DFT results

[RPBE//r²SCAN+rVV10] HCl/GaN(10-10) (9.1 molecules nm⁻² adsorbed on the clean surface), removal of one surface atom as NH3(g), 0.99 nm² surface cell (remark: not checked against measurements; a rebuilt layer, which a real surface needn't reach; an upper bound): lowest removal energy found among the sites, with any ligands supplied by the surface = -0.13 eV
[RPBE//r²SCAN+rVV10] mixed H/F-terminated Si(111), made from the one-H-per-top-Si-atom surface by replacing 7.8 H per nm² with F, removal of one surface atom as SiF(g), 1.15 nm² surface cell (remark: not checked against measurements; an upper bound): lowest removal energy found among the sites, with any ligands supplied by the surface = 4.97 eV
[rev-vdW-DF2//r²SCAN+rVV10] HF/TiO2(110) (rutile, 7.8 molecules nm⁻² adsorbed on the clean surface), removal of one surface atom as H2O(g), 1.15 nm² surface cell (remark: not checked against measurements; a rebuilt layer, which a real surface needn't reach; an upper bound; sensitive to the slab's thickness): lowest removal energy found among the sites, with any ligands supplied by the surface = 0.77 eV
[HSE06//r²SCAN+rVV10] rearranged OH-bearing amorphous InGaZnO4 surface at an adsorbed HCl coverage of 5.2 nm⁻², removal of one surface atom as GaCl3(g), 1.16 nm² surface cell (remark: not checked against measurements; a rebuilt layer, which a real surface needn't reach; an upper bound; one patch of a glass that a learned potential made): lowest removal energy found among the sites, with any ligands supplied by the surface = 3.60 eV
[RPBE//r²SCAN+rVV10] fluorinated MgO(111) surface (13.1 bridging F/nm²) after substitution of 6.6 O/nm² with 2 F per O, removal of one surface atom as MgF2(g), 0.92 nm² surface cell (remark: not checked against measurements; a rebuilt layer, which a real surface needn't reach; an upper bound): lowest removal energy found among the sites, with any ligands supplied by the surface = 3.57 eV
[HSE06//r²SCAN+rVV10] amorphous HfO2 with 6.7 OH per nm², after adsorbing 6.7 HF per nm², removal of one surface atom as HfF4(g), 1.20 nm² cell (remark: not checked against measurements; a rebuilt layer, which a real surface needn't reach; an upper bound; one patch of a glass that a learned potential made): lowest removal energy found among the sites, with any ligands supplied by the surface = 4.98 eV
[HSE06//r²SCAN+rVV10] monolayer MoS2 with 8.6 O per nm² adsorbed, removal of one surface atom as SO2(g), 1.40 nm² surface cell (remark: not checked against measurements; a rebuilt layer, which a real surface needn't reach; an upper bound): lowest removal energy found among the sites, with any ligands supplied by the surface = 0.09 eV
[rev-vdW-DF2//r²SCAN+rVV10] F-substituted hydroxylated β-Ga2O3(010) (11.6 OH/nm² replaced, out of 5.8 terminal and 5.8 bridging OH/nm²), removal of one surface atom as GaF3(g), 1.37 nm² surface cell (remark: not checked against measurements; a rebuilt layer, which a real surface needn't reach; an upper bound): lowest removal energy found among the sites, with any ligands supplied by the surface = 4.32 eV
[RPBE//r²SCAN+rVV10] rearranged OH-bearing amorphous Al2O3 surface at an adsorbed HF coverage of 1.8 nm⁻², removal of one surface atom as H2O(g), 1.11 nm² surface cell (remark: not checked against measurements; a rebuilt layer, which a real surface needn't reach; an upper bound; one patch of a glass that a learned potential made): lowest removal energy found among the sites, with any ligands supplied by the surface = 0.27 eV
[HSE06//r²SCAN+rVV10] Cl-substituted hydroxylated hexagonal La2O3(0001) (rearranged OH termination, 5.0 OH replaced per nm²), removal of one surface atom as LaCl3(g), 1.20 nm² surface cell (remark: not checked against measurements; a rebuilt layer, which a real surface needn't reach; an upper bound): lowest removal energy found among the sites, with any ligands supplied by the surface = 5.56 eV
[rev-vdW-DF2//r²SCAN+rVV10] 4H-SiC(0001), with one H on each top Si atom, after adsorbing 6.1 H per nm², removal of one surface atom as SiH2(g), 0.98 nm² surface cell (remark: not checked against measurements; a rebuilt layer, which a real surface needn't reach; an upper bound; on the hexagonally stacked one of this polytype's two terraces): lowest removal energy found among the sites, with any ligands supplied by the surface = 3.73 eV
[RPBE//r²SCAN+rVV10] Ag(111) surface carrying 6.9 adsorbed iodine atoms per nm², with no termination before adsorption, removal of one surface atom as Ag(g), 0.86 nm² surface cell (remark: not checked against measurements; a rebuilt layer, which a real surface needn't reach; an upper bound): lowest removal energy found among the sites, with any ligands supplied by the surface = 2.52 eV
[HSE06//r²SCAN+rVV10] reconstructed bare β-Si3N4(0001) after substitution of F for N (2.0 N sites per nm², 3 F per site), removal of one surface atom as SiF4(g), 1.50 nm² surface cell (remark: not checked against measurements; a rebuilt layer, which a real surface needn't reach; an upper bound): lowest removal energy found among the sites, with any ligands supplied by the surface = 10.17 eV
[RPBE//r²SCAN+rVV10] clean Cu(100) surface, removal of one surface atom as Cu(g), 1.01 nm² surface cell (remark: not checked against measurements; an upper bound): lowest removal energy found among the sites, with any ligands supplied by the surface = 3.50 eV
[HSE06//r²SCAN+rVV10] hydroxylated rutile SnO2(110), with 4.7 terminal OH and 4.7 bridging OH per nm², after adsorbing 3.1 HCl per nm², removal of one surface atom as H2O(g), 1.29 nm² surface cell (remark: not checked against measurements; an upper bound; sensitive to the slab's thickness): lowest removal energy found among the sites, with any ligands supplied by the surface = 0.65 eV
[rev-vdW-DF2//r²SCAN+rVV10] Ru(10-10) surface carrying 26.2 adsorbed oxygen atoms per nm², with no termination before adsorption, removal of one surface atom as RuO4(g), 0.92 nm² surface cell (remark: not checked against measurements; a rebuilt layer, which a real surface needn't reach; an upper bound; its electronic state is in doubt; r2SCAN+rVV10's magnetism here may be an artefact): lowest removal energy found among the sites, with any ligands supplied by the surface = 5.88 eV
[rev-vdW-DF2//r²SCAN+rVV10] TiN(100) from a bare start, with 5.6 N per nm² substituted, each by 3 F, removal of one surface atom as TiF(g), 0.71 nm² surface cell (remark: not checked against measurements; a rebuilt layer, which a real surface needn't reach; an upper bound): lowest removal energy found among the sites, with any ligands supplied by the surface = 5.37 eV
[r²SCAN+rVV10] initially unpassivated NiAl(110) with iodine adsorbed to an areal density of 8.7 atoms/nm², removal of one surface atom as NiI2(g), 0.92 nm² surface cell (remark: not checked against measurements; a rebuilt layer, which a real surface needn't reach; an upper bound): lowest removal energy found among the sites, with any ligands supplied by the surface = 3.60 eV
[RPBE//r²SCAN+rVV10] initially bare Ge(100), with buckled dimers (p(2×2)), after adsorbing 12.5 H per nm², removal of one surface atom as GeH4(g), 1.28 nm² cell (remark: not checked against measurements; a rebuilt layer, which a real surface needn't reach; an upper bound): lowest removal energy found among the sites, with any ligands supplied by the surface = 0.38 eV
[RPBE//r²SCAN+rVV10] Al(111) surface carrying 4.8 adsorbed bromine atoms per nm², with no termination before adsorption, removal of one surface atom as AlBr(g), 0.83 nm² surface cell (remark: not checked against measurements; a rebuilt layer, which a real surface needn't reach; an upper bound): lowest removal energy found among the sites, with any ligands supplied by the surface = 1.53 eV
[RPBE//r²SCAN+rVV10] initially bare W(110), after adsorbing 7.1 O per nm², removal of one surface atom as WO3(g), 0.85 nm² cell (remark: not checked against measurements; an upper bound): lowest removal energy found among the sites, with any ligands supplied by the surface = 8.99 eV
[r²SCAN+rVV10] AlN(10-10), with one F on each top Al and one H on each top N, after adsorbing 2.2 HF per nm², removal of one surface atom as NH3(g), 0.93 nm² cell (remark: not checked against measurements; a rebuilt layer, which a real surface needn't reach; an upper bound): lowest removal energy found among the sites, with any ligands supplied by the surface = 1.15 eV
[r²SCAN+rVV10] hydroxylated (0001) surface of wurtzite ZnO, bearing 5.6 bridging OH per nm², after uptake of 7.4 HCl per nm², removal of one surface atom as H2O(g), 1.08 nm² surface cell (remark: not checked against measurements; a rebuilt layer, which a real surface needn't reach; an upper bound; the polar slab has an unscreened field): lowest removal energy found among the sites, with any ligands supplied by the surface = 1.36 eV
[rev-vdW-DF2//r²SCAN+rVV10] Si0.5Ge0.5(100), with OH on each dimer's Si and H on its Ge, on alternate sides of the row, removal of one surface atom as GeH(g), 1.23 nm² surface cell (remark: not checked against measurements; an upper bound; one random arrangement of the alloy): lowest removal energy found among the sites, with any ligands supplied by the surface = 5.09 eV
[rev-vdW-DF2//r²SCAN+rVV10] Mo(100) surface carrying 2.5 adsorbed sulfur atoms per nm², with no termination before adsorption, removal of one surface atom as Mo(g), 0.79 nm² surface cell (remark: not checked against measurements; an upper bound; r2SCAN+rVV10's magnetism here may be an artefact): lowest removal energy found among the sites, with any ligands supplied by the surface = 7.40 eV
[HSE06//r²SCAN+rVV10] HF-dosed SiO2 (101) surface (α-cristobalite, initially 4.9 ≡Si-OH per nm², all single silanols) after adsorption of 0.6 HF per nm², removal of one surface atom as H2O(g), 1.63 nm² surface cell (remark: not checked against measurements; an upper bound): lowest removal energy found among the sites, with any ligands supplied by the surface = 0.55 eV